Calculated properties

DFT-HSE06 predicts that KPbFe2I8 (space group P1) has a computed least direct gap of 1.85 eV and a computed band gap with spin-orbit coupling of 1.66 eV. r2SCAN+U shifted to the HSE06 gap gives TiZnMg30O32 (space group P4/mmm, no. 123) a refractive index at long wavelengths of 1.74, an electronic permittivity of 3.01, a refractive index at 589 nm of 1.76, a birefringence at long wavelengths of 0.003, a birefringence at 589 nm of 0.005 and an onset of direct absorption at 1 per μm of 5.83 eV. r2SCAN+rVV10 gives sumanene (C21H12) a distance to the next valence band of 0.00 eV. DFT-r2SCAN gives Au5Ag (space group Amm2, no. 38) a states at the Fermi level per eV per atom of its element (Ag 4d) of 0.041 and a states at the Fermi level per eV per atom of its element (Au 5d) of 0.074. DFT-r2SCAN predicts that Ir3RuO8 (space group Immm, no. 71) has a shear modulus of 108 GPa, a Young's modulus of 287 GPa, a Poisson ratio of 0.33, a density of 10.6 g/cm³, a hydrostatic bulk modulus of 283 GPa and a universal anisotropy index of 3.1. r2SCAN with spin–orbit coupling gives CoRbH4 (space group C2/m, no. 12) a valence spin splitting of 0.00 meV, a valence spin splitting coefficient α of 0.00 eV Å, a conduction spin splitting of 0.00 meV and a conduction spin splitting coefficient α of 0.00 eV Å. DFT-r2SCAN predicts that In5MgLa6 (space group Cmmm, no. 65) has a resistivity times mean free path along worst axis of 35.7 ×10⁻¹⁶ Ω m². r2SCAN+rVV10 gives C7H4N2F2 (space group P-1, no. 2) a hole mass (at 8° from the normal to the bc plane) of 12 m_e and a hole mass (at 7° from c) of 47 m_e. r2SCAN+rVV10 predicts that Ag2Ca5N2 (space group C2/m, no. 12) has an absorption of a small sphere in water (400 to 700 nm) of 33 μm²/μm³ and an absorption of a small sphere in water (700 to 1350 nm) of 9.7 μm²/μm³. DFT-r2SCAN predicts that Zr6FeGa2 (space group P-62m) has a bulk modulus of 104 GPa. DFT-HSE06 predicts that Am5YN6 (space group C2/m, no. 12) has a computed gap of one spin of 1.96 eV. r2SCAN with spin–orbit coupling gives TiTl2BrCl5 (space group I4mm, no. 107) a valence spin splitting of 0.00 meV and a conduction spin splitting of 0.00 meV. DFT-r2SCAN gives Al2Ga2Sb2O9 (space group Pbam, no. 55) a hole mass (along a) of 1.9 m_e, a hole mass (along b) of 4.9 m_e and a hole mass (along c) of 5.2 m_e. DFT-HSE06 gives Fe3Ba3Se7 (space group P63mc, no. 186) a computed band gap of 2.0 eV. DFT-r2SCAN gives YMnAl (space group Imma) a unscreened plasma energy of free electrons of 3.68 eV, a least unscreened plasma energy over polarisations of 3.43 eV, a lowest plasmon of 14.22 eV, a plasmonic quality −ε1/ε2 at 633 nm of 0.24, a sunlight absorbed by an opaque piece of 43 % and a daylight through a 10 nm film of 32 %. r2SCAN with spin–orbit coupling predicts that LiCu2PSe4 (space group I-42m) has a r2SCAN gap with the coupling of 1.09 eV. DFT-HSE06 predicts that CsSiH5 (space group Imma, no. 74) has a computed band gap of 3.1 eV. r2SCAN+rVV10 gives BiLa2Tl3S6 (space group C2/m, no. 12) a hole mass (at 8° from the normal to the ab plane) of 0.46 m_e, a hole mass (at 8° from a) of 0.65 m_e and a hole mass (along b) of 0.70 m_e. r2SCAN+rVV10 gives C24H26N4O4 (space group P-1, no. 2) an energy above hull of 222 meV/atom, a cohesive energy of 4.90 eV/atom and a density of 1.41 g/cm³. r2SCAN+rVV10 predicts that HgMgBr4 (space group R-3m, no. 166) has a field gradient Vzz (Mg) of 0.29 ×10²¹ V/m², a field gradient's asymmetry (Mg) of 0.00, a quadrupole coupling size (Mg) of 1.39 MHz and a highest NQR line (Mg) of 0.417 MHz. DFT-r2SCAN predicts that Mg3Au4Ga2 (space group C2/m) has an absorption of a small sphere in water (400 to 700 nm) of 16 μm²/μm³ and an absorption of a small sphere in water (700 to 1350 nm) of 2.5 μm²/μm³. DFT-r2SCAN predicts that Bi2AgNi (space group P-3m1, no. 164) has a wavelength (dip in reflectance) of 550 nm and a reflectance (dip in reflectance) of 60 %. r2SCAN+rVV10 predicts that Ag3TeBr2Cl6 (space group C2/m, no. 12) has a formation energy of -0.6 eV per atom. DFT-r2SCAN predicts that Nb6RhPd (space group Pm-3) has a field gradient Vzz (Nb) of 9.73 ×10²¹ V/m², a field gradient's asymmetry (Nb) of 0.26, a quadrupole coupling size (Nb) of 75.3 MHz, a highest NQR line (Nb) of 12.5 MHz, a field gradient Vzz (Rh) of 0.00 ×10²¹ V/m² and a field gradient Vzz (Pd) of 0.00 ×10²¹ V/m².